Simulation summary

* reaction Cu(iPr-amd)* → Cu(CH3CH(CH2)NC(CH3)NCH(CH3)CH3)* + H* on Al-terminated θ-CuAl2(001) precovered with 2.7 CH3CH(CH2)CH3 per nm², 1.83 nm² cell, iPr-amd: N,N'-diisopropylacetamidinate: rev-vdW-DF2 (remark: this method missed its lab check on clean surfaces' barriers; the surface itself rearranges; the layer rearranges into a lower form than its reference; counts from the reactant's rearranged layer; the search may have missed a lower arrangement of the layer) energy barrier for the surface reaction from the adsorbed initial state 1.79 eV
* extra O atom at an interstitial site near the amorphous ZrO2/amorphous SiO2 interface, in a-ZrO2, 0.4 Å from interface 1, nearest neighbours 1 O + 1 Zr (q = +2) and 1 Si + 1 Zr (q = -2): HSE06 (remark: one site in one model) M_tot (spin) for charge state 0 0.00 μB, d_min of the O atom (bond to O, q = 0) 1.441 Å, IAO atomic charge of O for the defect in charge state 0 -0.39 e
* quartz (silicon(IV) oxide) [P3_221], Sc_{Si}: DD-RSH-CAM (remark: less sure for a partly filled d or f shell; the carriers may be the host's own; a charge may not be stable; the host's gap may be too wide; this method missed its lab check) charge-state transition level (+/0) referenced to the VBM 2.97 eV, charge-state transition level (+/0) under the CBM 8.00 eV
* β-trisilicon tetranitride [P6_3/m], Cd_{Si}, charge 0, spin 1, about Cs symmetry, nucleus: N with 3 Si at 1.72 to 1.73 Å, 4.8 Å from the atom with the most spin, mean of 2 alike: HSE06 p-orbital spin population in the atom's PAW sphere 0.041 electrons
* 4H-carborundum, V_{C}–Ge_{Si} center, 4H polytype, charge -2, on the C site with 4 Si at 1.89 Å and the Si site with 4 C at 1.89 to 1.90 Å, atom: C with 3 Si at 1.86 to 1.88 Å and 1 Ge at 2.04 Å, 2.0 Å from the defect: HSE06 ΔSCF on r2SCAN geometries (remark: such values missed their lab check) ΔEB(C 1s) relative to the same site in the perfect lattice -0.78 eV, C 1s core-level binding energy shift relative to the average over C sites in the perfect crystal -0.75 eV
* amorphous Al2O3 surface with F at an areal density of 7.2 atoms/nm², F atom (in CF; bonded to C) of reacted CF2 (split into CF (on Al and O) and F (on Al)), at a coverage of 0.90/nm²: r2SCAN ΔSCF on r2SCAN+rVV10 geometries (remark: its lab check passed, but had no case like this; one small patch, and a learned potential made the glass; the surface is metastable, as it has a lower form; other products may be lower) F 1s binding energy (referenced to the vacuum level of the adsorbate-free surface, calibrated to one measured line) 693.90 eV
* amorphous indium gallium zinc oxide with an atomic ratio of In:Ga:Zn = 2:1:3, O atom (bonded to 2 In and 2 Zn; 3.82 Å from the defect) at interstitial H (charge -1; as a hydroxyl; nearest metals Zn at 2.5 Å, In at 2.5 Å, Zn at 2.5 Å, Zn at 2.6 Å and In at 2.7 Å): LAK on r2SCAN geometries (remark: such values missed their lab check; a learned potential made the glass; it may ionize in a larger cell; metals trap two of the electrons, and in HSE06 such forms are almost never as stable as charge +1) ¹⁷O quadrupole coupling C_Q (eQV_zz/h) 1.28 MHz
* CuCl2 surface with (001) orientation, reaction Cu(CH3COO)* + Cl* + CH3COOH(g) → Cu(CH3COO)2* + HCl(g) at a top Cu atom (originally bonded to 4 Cl), 1.67 nm² slab cell: HSE06-D3(BJ)//r2SCAN+rVV10 (remark: not checked against measurements; a lower magnetic state may exist) ΔE of ligand uptake 0.56 eV
* Cr at the coincidence interface of Mo(110) with Ta-terminated WC-type TaN(0001), one solute atom per 1.05 nm², matched at 15:14 surface cells, rotated by 0.4°, TaN strained by 1.4% and -0.7%: RPBE (remark: the same calculation in r2SCAN missed its lab check; an idealized interface, with no sites tried inside the TaN) change in ideal work of separation per segregant atom, Rice-Wang thermodynamic model, segregant on the Mo fracture surface (negative if embrittling) -0.01 eV
* transition state of the gas-phase reaction Hf(CH3O)(MeCp)2(CH3) + Si(O)(OSiH3)2 → Hf(OSi(OSiH3)2(cyclo[C(CH3)CHCHCHCH]))(CH3O)(MeCp)(CH3), singlet path; second reactant: a molecular model of a silanone, which is an Si=O; surface modeled: silica: ωB97X-D3(BJ) breaking Hf–C bond length 2.49 Å, Mayer bond order for the Hf-C bond being cleaved 1.15, length of the forming Hf–O bond 2.29 Å, MBO of the forming Hf–O bond 0.34, length of the forming Si–C bond 3.14 Å, MBO of the forming Si–C bond 0.05
* reduced-density amorphous InGaZnO4 (ρ = 5.53 g cm⁻³), O atom (of a hydroxyl; neighbours In at 2.09 Å (which has 5 O), In at 2.18 Å (5 O); H at 0.968 Å; 0.97 Å from the defect) at interstitial H (charge +1; as a hydroxyl; nearest metals In at 2.5 Å, In at 2.6 Å, Ga at 2.9 Å, In at 3.2 Å and In at 3.5 Å), broadened by 1 eV, energy scale aligned to the experimental peak of ZnO: r2SCAN with half a core hole (remark: such values missed their lab check; a learned potential made the glass) X-ray absorption onset E_onset at the O K edge (0.25 Mb criterion) 533.29 eV, O K-edge XAS intensity-weighted average energy (IWAE, 528–548 eV) 539.88 eV, oxygen K-edge absorption peak energy (1st of 3 peaks) 536.4 eV, energy of the 2nd of 3 maxima in the oxygen K-edge X-ray absorption spectrum 538.8 eV, energy of the 3rd of 3 peaks in the O K-edge XAS spectrum 543.0 eV
* hexagonal elemental ruthenium (Ru) [P6_3/mmc], Si-F complex (substitutional Si and off-center substitutional F on two Ru sites), 96-atom host supercell: r2SCAN (remark: not checked against measurements; may include binding to the vacancy beside F; the interaction reaches far, so further shells and periodic images may matter; only an order of magnitude, with no vibrational entropy) log₁₀ K_pair at 100 °C (dilute-limit equilibrium ratio of pair concentration to the product of isolated-solute concentrations, all per host atom) 6.1, log₁₀ K_pair at 400 °C (dilute-limit equilibrium ratio of pair concentration to the product of isolated-solute concentrations, all per host atom) 3.8
* a Se vacancy with added F near the interface of h-BN on monolayer WSe2, 1.6 Å into the monolayer WSe2 from interface 1: HISS (remark: one site in one model; includes a wider rearrangement of the stack; not checked against measurements) passivation reaction energy (negative if exothermic) exchanging atoms with F2 molecules at a Fermi level at mid-gap of monolayer WSe2 -3.51 eV, passivation reaction energy (negative if exothermic) from HF, releasing 1/2 H2 (Fermi level at mid-gap of monolayer WSe2) -0.47 eV
* diamond cubic Si [Fd-3m], Au on Si's site next to Sb on Si's site, charge 0, spin 1, about C3v symmetry, nucleus: Si with 4 Si at 2.36 Å, 7.69 Å from the atom with the most spin, mean of 6 alike: HSE06 (remark: the ground state is unsure; the isotropic part lacks core polarization) ²⁹Si a_iso -3.74 MHz, ²⁹Si dipolar hyperfine coupling T (A∥ = a_iso + 2T) -0.97 MHz
* germanium (Ge), N_{Ge}–Ga_{Ge} center, at the measured lattice, charge -1, spin 1/2, about C3v symmetry, nucleus: Ge with 4 Ge at 2.45 to 2.46 Å, 9.67 Å from the atom with the most spin, mean of 3 alike: r2SCAN on HSE06 geometries (remark: the cell is far too small for this state; sensitive to the k-mesh) spin density integrated over the atom's Voronoi cell 0.004 electrons
* interstitial F in the subsurface of Ni/Si-terminated NiSi(010), axes b < a < c, F adlayer of 10.4 atoms/nm² (6 per cell), minimum-energy site at depth 2.15–4.3 Å for the most weakly bound atom, with the rest left on the surface: BEEF-vdW on rescaled rev-vdW-DF2 geometries (remark: the same calculation in rev-vdW-DF2 missed its lab check on pure metals; a whole plane shifted sideways, so it may depend on the slab's size; metastable, as a structure with a displaced host atom lies lower; reference state: metastable, as a structure with a displaced host atom lies lower) relative energy vs. surface F 3.69 eV
* breaking of the Si-O bond in a cluster model of SiO2, Si(OH)2F-OSi(OH)3, on reaction with HF in the aqueous phase, 2 additional explicit water molecules, 1 M etchant, associative mechanism: LC-ωPBE-D3(BJ)/SMD//B3LYP-D4 (remark: this method missed its lab check) relative Gibbs energy of the post-reaction complex (25 °C, separated reactants as zero) 18.9 kJ/mol
* C [Fd-3m], Be on C's site next to Ge on C's site, in its lowest form at each charge: DD-r2SCAN charge-state transition level (0/−) referenced to the VBM 3.75 eV, ∂(ε(0/-1) − E_VBM)/∂P 14 meV/GPa, pressure coefficient of the (0/-1) transition level relative to the conduction band, as depth below the CBM -8 meV/GPa
* gaseous SnBr4, name: tin tetrabromide: G0W0@ωB97X-D3(BJ)//ωB97X-D3(BJ) binding energy of occupied level 1 counted down from the HOMO, degenerate levels counted once 11.1 eV
* CoSi [P213], free-standing 1.1 nm thick (100) film, 20 atomic layers, both faces Co/Si-terminated and cut 0.87 Å above the next Co/Si layer, with 5.2 Cl atoms/nm² adsorbed in an ordered layer on the top face: r2SCAN (remark: magnetic here, unlike the bulk, perhaps spuriously; functionals differ widely on its moments) DOS at EF per conductor atom 0.284 states/(eV atom)
* H adatom on Si-terminated tetragonal WSi2(112) at an initial O coverage of 12.9 nm⁻², slab cell with a surface area of 1.24 nm²: r2SCAN+rVV10//rev-vdW-DF2 (remark: the same calculation in rev-vdW-DF2 missed its lab check on clean surfaces; the surface itself rearranges; may include a further rebuilding of the surface) formation energy E_f with respect to gaseous H2 -0.60 eV, coverage-induced change in adsorption energy from the clean surface (positive if weaker) 0.08 eV
* monoclinic ZrO2 [P21/c], N on O's site next to Y on Zr's site, charge -1, spin 1/2, on the O site with 4 Zr at a mean 2.21 Å, about C1 symmetry, nucleus: O with 3 Zr at 2.05 to 2.17 Å, 2.85 Å from the atom with the most spin: PBEsol on HSE06 geometries (remark: this charge is never the stable one) ¹⁷O hyperfine coupling (Axx + Ayy + Azz)/3 -4.97 MHz, axial component of the ¹⁷O hyperfine tensor, (A∥ − A_iso)/2 -6.21 MHz, ¹⁷O quadrupole coupling constant -0.55 MHz, spin density integrated over the atom's Voronoi cell 0.040 electrons
* cubic AlSc [Pm-3m], freestanding 1-nm-diameter nanowire oriented along the [111] direction, 24 atoms per unit cell, composition Al12Sc12: RPBE on rescaled r2SCAN geometries (remark: this method missed its lab check on elements' work functions; partly reconstructed from the ideal cut) WF 3.40 eV
* Si vacancy containing 2 extra H near the interface of an amorphous SiO2 film on amorphous InGaZnO4, 1.8 Å into the a-SiO2 from interface 1: HSE06 (remark: one site in one model; includes a wider rearrangement of the stack; an unsure charge correction; not checked against measurements) Eb (positive = bound) vs. 2 isolated interstitial H atoms 4.1 Å into a-SiO2, EF at the CBM of a-InGaZnO4 4.64 eV